Computed values

compound, space group, functional, result
Cd2Cu2Ba3Sb4, P-3m1, r²SCAN+rVV10, average atomic basin volume of barium from Bader analysis 28.2 Å3; average atomic basin volume of copper from Bader analysis 21.1 Å3; average atomic basin volume of cadmium from Bader analysis 24.1 Å3; average atomic basin volume of antimony from Bader analysis 39.2 Å3
Al3NiY3, C2/m, r²SCAN, average atomic basin volume of yttrium from Bader analysis 18.1 Å3; average atomic basin volume of nickel from Bader analysis 26.7 Å3; average atomic basin volume of aluminum from Bader analysis 24.9 Å3
IrY2P, Amm2, r²SCAN, average atomic basin volume of yttrium from Bader analysis 15.0 Å3; average atomic basin volume of iridium from Bader analysis 29.0 Å3; average atomic basin volume of phosphorus from Bader analysis 25.1 Å3
C8H22Al2F2N2O8P2, P-1, r²SCAN+rVV10, average atomic basin volume of fluorine from Bader analysis 18.1 Å3
CuRh2Y2Si3, Amm2, r²SCAN, average atomic basin volume of yttrium from Bader analysis 15.1 Å3; average atomic basin volume of rhodium from Bader analysis 18.9 Å3; average atomic basin volume of copper from Bader analysis 18.6 Å3; average atomic basin volume of silicon from Bader analysis 16.8 Å3
GaSc2Te, Cmcm, r²SCAN, average atomic basin volume of scandium from Bader analysis 12.7 Å3; average atomic basin volume of gallium from Bader analysis 27.9 Å3; average atomic basin volume of tellurium from Bader analysis 37.0 Å3
AmLi4As2, R-3m, r²SCAN, average atomic basin volume of lithium from Bader analysis 3.8 Å3; average atomic basin volume of americium from Bader analysis 25.0 Å3; average atomic basin volume of arsenic from Bader analysis 44.0 Å3
V2KRb2CsO7, C2/m, r²SCAN, average atomic basin volume of cesium from Bader analysis 33.5 Å3; average atomic basin volume of rubidium from Bader analysis 26.5 Å3; average atomic basin volume of potassium from Bader analysis 20.5 Å3; average atomic basin volume of vanadium from Bader analysis 7.7 Å3; average atomic basin volume of oxygen from Bader analysis 18.9 Å3
C13H17ClN4O, P-1, r²SCAN+rVV10, average atomic basin volume of carbon from Bader analysis 9.3 Å3; average atomic basin volume of hydrogen from Bader analysis 6.1 Å3; average atomic basin volume of oxygen from Bader analysis 17.5 Å3; average atomic basin volume of nitrogen from Bader analysis 14.1 Å3; average atomic basin volume of chlorine from Bader analysis 36.7 Å3
C9H11FN2O3, P-1, r²SCAN+rVV10, average atomic basin volume of carbon from Bader analysis 7.4 Å3; average atomic basin volume of hydrogen from Bader analysis 5.9 Å3; average atomic basin volume of oxygen from Bader analysis 16.6 Å3; average atomic basin volume of nitrogen from Bader analysis 12.4 Å3; average atomic basin volume of fluorine from Bader analysis 16.3 Å3
Ir6NiCo5, Immm, r²SCAN, average atomic basin volume of cobalt from Bader analysis 9.5 Å3; average atomic basin volume of nickel from Bader analysis 9.7 Å3; average atomic basin volume of iridium from Bader analysis 15.8 Å3
Ti6MoCo5, Immm, r²SCAN, average atomic basin volume of titanium from Bader analysis 10.0 Å3; average atomic basin volume of molybdenum from Bader analysis 19.9 Å3; average atomic basin volume of cobalt from Bader analysis 16.9 Å3